Computed values

Within ωB97M-V/SMD//B3LYP-D4 with no outer waters, [WO2F(OH)(H2O)2] dissolved in water (dist. oct., spin mult. 1) is found to have a q_IAO(W) of 2.10 e, an IAO partial charge on coordinated F of -0.57 e, a ⟨q_IAO(O_oxo)⟩ of -0.71 e, an intrinsic atomic orbital (IAO) charge of the hydroxo ligand of -0.41 e, an average IAO charge per water ligand of 0.15 e and a most positive IAO partial charge among the hydrogen atoms of 0.440 e.
Within HSE06, Cu at a substitutional site in diamond cubic Si (charge 0, spin 1/2, about Cs symmetry, nucleus: Si with 3 Si at 2.34 to 2.37 Å and 1 Cu at 2.37 Å, with the most spin, mean of 2 alike) (remark: not the lowest state that a search found; not HSE06's ground state; may be spin-contaminated; sensitive to the k-mesh; rough, as it's sensitive to the k-mesh; the isotropic part lacks core polarization) is found to have a smallest-magnitude principal value of the ²⁹Si hyperfine tensor of -87.1 MHz, an intermediate-magnitude principal value of the ²⁹Si hyperfine tensor of -87.8 MHz and a ²⁹Si HF tensor principal value Aii (largest in magnitude) of -170 MHz.
the reaction Zn(C2H5)F* → ZnF* + C2H5* on W(110) was studied in r²SCAN+rVV10//rev-vdW-DF2 (remark: this method puts whole depositions too far uphill; an adsorbate has partly split), where its ΔrE for separately adsorbed species equals -0.77 eV.
the Bi_3 cluster on Ru(0001) with a 1/4 ML (2×2) O overlayer in hcp hollow sites (lowest-energy isomer identified, without surface reaction) was studied in RPBE (remark: the same calculation in r2SCAN+rVV10 missed its lab check; a cluster changed between flat and heaped in this method), where its cluster binding energy per atom vs. separated adatoms on the surface (positive = bound) equals -0.11 eV, its detachment energy of one atom to an isolated adatom equals -0.02 eV and its energy released per atom on forming the adsorbed cluster from free gas-phase atoms (positive if exothermic) equals 2.90 eV.
Within r²SCAN with semicore states, an O atom (bonded to 2 In, 1 Ga and 1 Zn at 1.87 to 2.34 Å) in amorphous InGaZnO4 quenched at 3 K/ps (defect-free quenched configuration #8) (remark: such values missed their lab check; a learned potential made the glass) is found to have a ¹⁷O quadrupolar coupling constant C_Q of 2.30 MHz.
aqueous-phase, H2PO4⁻-mediated Si–N hydrolysis of the SiN_x cluster model Si(NHSiH3)2F-NHSiH3 (associative attack at 1 molar etchant, with 3 more water molecules included explicitly) was studied in LC-ωPBE-D3(BJ)/SMD//B3LYP-D4 (remark: this method missed its lab check), where its ΔG(separated reactants → reactant complex) at 25 °C equals 27.1 kJ/mol, its Gibbs free energy of the first transition state (Si-O bond formation) relative to the separated reactants at 25 °C equals 43.1 kJ/mol, its ΔG of the first intermediate (adduct) vs. separated reactants at 25 °C equals 32.3 kJ/mol, its G(TS2) − G(separated reactants) for H transfer at 25 °C equals 38.8 kJ/mol, its ΔG(separated reactants → adduct Int2) at 25 °C equals 35.7 kJ/mol and its G_rel of the 3rd TS (H transfer, T = 25 °C, zero at separated reactants) equals 39.9 kJ/mol.
Within PBEsol + non-self-consistent spin-orbit coupling on rescaled r²SCAN geometries, a free-standing 1.18 nm thick (001) film of NbAs [I41md] (8 atomic layers, unlike faces with the top one Nb-terminated, with 8.3 O atoms/nm² adsorbed in an ordered layer on the top face, 300 K, current along the more conductive in-plane <100> axis) (remark: not checked against measurements) is found to have a ballistic electrical conductance per unit transverse length of 5.32 G₀/nm, a ballistic Landauer conductance per cross-sectional area G/A of 0.353 ×10¹⁵ S/m², a bulk-normalized ballistic conductance per area of 7.60 and an electrical conductivity normalized to the bulk value for the same constant relaxation time of 7.65.
Within LAK on r²SCAN geometries, an In atom (neighbours O at 2.08, 2.10, 2.19, 2.23, 2.25 and 2.30 Å; nearest metal Ga at 3.02 Å; 5.0 Å from the defect) at an O vacancy (charge +1; the missing O was bonded to 1 Ga and 2 Zn; nearest metals Zn at 1.7 Å, Ga at 1.7 Å, Zn at 2.3 Å, Zn at 2.6 Å and Ga at 3.3 Å) in amorphous InGaZnO_x (In/Ga/Zn molar ratio 1/3/6) (remark: a learned potential made the glass; this form is never the stable one in HSE06) is found to have a Ns↑ − Ns↓ in the atom's PAW sphere of 0.001 electrons, a p spin population ρp inside the atom's PAW sphere of 0.001 electrons and a d-orbital spin population in the atom's PAW sphere of 0.000 electrons.
Within rev-vdW-DF2, Ti(C6H6)2(ads) → Ti(C6H6)(ads) + C6H6(ads) on C54-phase TiSi2(111) with Si termination (remark: this method puts whole depositions too far uphill) is found to have a ΔrE for separately adsorbed species of -1.50 eV.
Within ωB97X-D3(BJ), gaseous RuOBr⁺ (singlet, cation of: bromooxoruthenium) (remark: a ground state's spin is unsure) is found to have a ZPE correction of 0.105 eV.
F trapped at a vacancy of Hf in HfN [Fm-3m] (F next to 3 Hf and 4 N, including the vacancy's formation, F taken from HF with release of H2, removed Hf referred to the pure element) was studied in r2SCAN (remark: not checked against measurements), where its solution energy without ZPE correction equals 2.64 eV and its ZPE-corrected solution energy equals 2.60 eV.
Within harmonic transition-state theory on optB88-vdW//rev-vdW-DF2, the reaction Ti(CH3)2Cl2* + H* → Ti(CH3)Cl2* + CH4* on Al-terminated γ-TiAl(110) (remark: the same calculation in rev-vdW-DF2 missed its lab check on barriers) is found to have a log10 of the forward rate constant in s⁻¹ at 200 °C, per site at unit coverages of -2.7, a log10 of the forward rate constant in s⁻¹ at 300 °C, per site at unit coverages of 0.1, a log10 of the forward rate constant in s⁻¹ at 400 °C, per site at unit coverages of 2.1 and a log10 kb (s⁻¹ per site, unit coverages) at 300 °C of -0.6.
Within r²SCAN+rVV10, a stack of α-In2Se3-type In2S3 (fourfold side up), α-In2Se3-type In2S3 (fourfold side down) and α-In2Se3-type In2S3 (fourfold side up) (bottom to top) in AcBbA BcCaB CbAaC stacking (bottom-up stacking notation, uppercase anions) (remark: not checked against measurements) is found to have an electrostatic potential offset of layer 2 relative to layer 1 (averaged over each layer's atoms, layers labelled from the bottom) of 30.3 mV, an interlayer electron transfer from layer 1 up to layer 2 of -0.10 ×10¹² cm⁻², an electrostatic potential offset of layer 3 relative to layer 2 (averaged over each layer's atoms, layers labelled from the bottom) of -11.3 mV and an interlayer electron transfer from layer 2 up to layer 3 of -0.33 ×10¹² cm⁻².
a slab model of the orthorhombic Pca21 ZrO2 (001) surface (free-standing, 6 cation layers) ([001] polar axis, 1×2 in-plane cell, 2 OH⁻ per 53 Å² cell bound to the positive side, each balanced by one H⁺ bound to the negative side) was studied in HSE06 on r²SCAN+rVV10 geometries (remark: not checked against measurements; sensitive to the arrangement of H), where its difference in vacuum energy level, positively poled face minus negatively poled face equals 1.01 eV.
MoO2Cl2 adsorbed on a full inhibitor layer of ethanol (bound by EtOH + OH* → C2H5O* + H2O; 3.4 per nm²), less one molecule per cell, on a-SiO2 slab with 4.1 surface OH per nm² (1.45 nm² supercell) was studied in optB88-vdW//r²SCAN+rVV10 (remark: not checked against measurements; one patch of a glass that a learned potential made; the slab has a lower form), where its adsorption energy of the intact molecule, negative when bound equals -0.73 eV.
Within HSE06, Hg on Hf's site in monoclinic HfO2 [P21/c] (net spin 1 μB at charge +1 and 0 μB at charge 0) is found to have a donor level (+/0) above Ev of 1.06 eV and a donor level (+/0) below Ec of 4.66 eV.